formula & space group & functional & result \\
\hline
HfIrPdGa & F-43m, cubic & r2SCAN & hafnium 5d density of states at the Fermi energy per eV per hafnium atom 0.47; iridium 5d density of states at the Fermi energy per eV per iridium atom 0.53; palladium 4d density of states at the Fermi energy per eV per palladium atom 0.34; gallium 4s density of states at the Fermi energy per eV per gallium atom 0.049; gallium 4p density of states at the Fermi energy per eV per gallium atom 0.41 \\
Ti4C2SbSe & P-6m2, hexagonal & r2SCAN & R(450 nm) 37 %; R(550 nm) 49 %; R(633 nm) 55 %; R(650 nm) 56 % \\
Na2LiNpBr6 & R3, rhombohedral & r2SCAN+U & convex hull distance ΔE_hull 32 meV/atom; density 4.21 g/cm^3 \\
KAgNpBr6 & P-31c, trigonal & r2SCAN+rVV10 & average volume per atom 34.6 Å3/atom \\
Ca2CuZn4Si3 & P-4m2, tetragonal & r2SCAN & real part of the dielectric function at 633 nm 8.6; optical dielectric constant (imaginary part, 633 nm) 14 \\
SrSnSb & Cmcm, orthorhombic & r2SCAN+rVV10 & Sr-site V_zz 1.92 ×10²¹ V/m²; strontium electric field gradient (EFG) asymmetry parameter 0.67; Sr quadrupolar coupling constant C_Q (absolute value) 14.2 MHz; frequency of the uppermost Sr NQR line 2.27 MHz; Sn-site V_zz 12.4 ×10²¹ V/m²; tin electric field gradient (EFG) asymmetry parameter 0.41 \\
SrAgSi3 & I4mm, tetragonal & r2SCAN & R(450 nm) 56 %; R(550 nm) 54 %; R(633 nm) 54 %; R(650 nm) 53 % \\
TlSrPuBr6 & P-31c & r2SCAN+rVV10 & minimum Pu–Br interatomic distance 2.88 angstrom; minimum Sr–Br interatomic distance 3.04 angstrom; minimum Tl–Br interatomic distance 3.28 angstrom \\